Computed values

DFT (r2SCAN) predicts that Ga incorporated on the In sublattice in rhombohedral Ag₅In (space group R32, no. 155) (1 in every 4 substituted) has a cell parameter a of 5.049 angstrom, a unit-cell parameter c of 14.44 angstrom, a ⟨d_NN⟩ (dopant site, 12-fold coordination) of 2.890 angstrom and a relative variation of the volume per atom of -1.297 %.
SevenNet-l3i5 (machine-learned potential) gives Si substituting for Ti in Ti3InN (space group Pm-3m) (1 in 24) an energy of substitution of 1.83 eV.
DFT (r2SCAN) gives the tetragonal AsGdOZn(100) surface (space group P4/nmm, no. 129) (thickness t = 7.9 Å) a surface energy per unit area of 1.00 J m⁻².
HSEsol gives the orthorhombic Pd₁₁V(010) surface (space group Cmmm, no. 65) (thickness t = 5.8 Å) a vacuum work function of 5.12 eV.